Compound, Symmetry, Functional, Result
Hf2NbC3, P-3m1, SevenNet-l3i5 (machine-learned potential), modulus of rigidity (Hill average) 170.1 GPa; modulus of elasticity (Hill average) 418.9 GPa; C11 474.1 GPa; C12 141.2 GPa; C13 159.1 GPa; C33 472.4 GPa
RbCdInBr6, P312, PBEsol, modulus of rigidity (Hill average) 5.04 GPa; modulus of elasticity (Hill average) 13.43 GPa; C11 28.50 GPa; C12 15.05 GPa; C13 9.85 GPa; C33 11.81 GPa
Pd₃AuSn, No. 15, MACE-MPA-0 (machine-learned potential), modulus of rigidity (Hill average) 24.93 GPa; modulus of elasticity (Hill average) 70.34 GPa; Poisson's ratio (Voigt–Reuss–Hill average) 0.411; longitudinal wave velocity of the polycrystalline aggregate 3.629 km s⁻¹; transverse wave speed cT in a polycrystalline solid 1.413 km s⁻¹; Debye temperature from elastic wave velocities 185.9 K
Ag2Al2SSe3, C2, MACE-MPA-0 (machine-learned potential), modulus of rigidity (Hill average) 16.44 GPa; modulus of elasticity (Hill average) 44.60 GPa; Poisson's ratio (Voigt–Reuss–Hill average) 0.356; longitudinal wave velocity of the polycrystalline aggregate 4.018 km s⁻¹; transverse wave speed cT in a polycrystalline solid 1.897 km s⁻¹; Debye temperature from elastic wave velocities 218.9 K
Ag₃AuHg₄S₄, No. 2, r2SCAN, modulus of rigidity (Hill average) 6.01 GPa; modulus of elasticity (Hill average) 16.83 GPa; Poisson's ratio (Voigt–Reuss–Hill average) 0.400; longitudinal wave velocity of the polycrystalline aggregate 2.092 km s⁻¹; transverse wave speed cT in a polycrystalline solid 0.853 km s⁻¹; Debye temperature from elastic wave velocities 99.22 K
Cu₂CoIrS₄, No. 6, SevenNet-0 (machine-learned potential), "modulus of rigidity (Hill average) 19.34 GPa; modulus of elasticity (Hill average) 54.28 GPa; highest Gamma-point phonon wavenumber of the calculated cell 364.6 cm⁻¹; energy of mixing ΔE_mix (reference states: CuIrS₂ and CuCoS₂, both in space group P21/m) 9.986 meV per atom; Poisson's ratio (Voigt–Reuss–Hill average) 0.403; longitudinal wave velocity of the polycrystalline aggregate 4.460 km s⁻¹"
ZrCoZn, No. 189, MACE-MPA-0 (machine-learned potential), modulus of rigidity (Hill average) 43.29 GPa; modulus of elasticity (Hill average) 116.8 GPa; C11 173.7 GPa; C12 96.92 GPa; C13 113.5 GPa; C33 167.8 GPa
La₂AlSi, No. 38, PET-OMAD-S (machine-learned potential), modulus of rigidity (Hill average) 21.45 GPa; modulus of elasticity (Hill average) 57.38 GPa; Poisson's ratio (Voigt–Reuss–Hill average) 0.337; longitudinal wave velocity of the polycrystalline aggregate 4.096 km s⁻¹; transverse wave speed cT in a polycrystalline solid 2.029 km s⁻¹; Debye temperature from elastic wave velocities 227.4 K
CaLa₂RhS₂O₄, No. 2, SevenNet-0 (machine-learned potential), modulus of rigidity (Hill average) 35.59 GPa; modulus of elasticity (Hill average) 92.75 GPa; highest Gamma-point phonon wavenumber of the calculated cell 486.1 cm⁻¹; Poisson's ratio (Voigt–Reuss–Hill average) 0.303; longitudinal wave velocity of the polycrystalline aggregate 4.881 km s⁻¹; transverse wave speed cT in a polycrystalline solid 2.594 km s⁻¹
VMoNi₈, No. 83, MACE-MPA-0 (machine-learned potential), "modulus of rigidity (Hill average) 88.35 GPa; modulus of elasticity (Hill average) 232.8 GPa; highest Gamma-point phonon wavenumber of the calculated cell 232.8 cm⁻¹; energy of mixing ΔE_mix (reference states: MoNi₄ and VNi₄, both in space group I4/m) 9.069 meV per atom; Poisson's ratio (Voigt–Reuss–Hill average) 0.318; longitudinal wave velocity of the polycrystalline aggregate 6.092 km s⁻¹"
CaAu₂Al, No. 166, MACE-MPA-0 (machine-learned potential), modulus of rigidity (Hill average) 27.14 GPa; modulus of elasticity (Hill average) 70.40 GPa; C11 122.4 GPa; C12 52.15 GPa; C13 38.61 GPa; C33 59.07 GPa
Fe₅Co₃B₈, No. 25, SevenNet-l3i5 (machine-learned potential), modulus of rigidity (Hill average) 99.22 GPa; modulus of elasticity (Hill average) 265.4 GPa; Poisson's ratio (Voigt–Reuss–Hill average) 0.337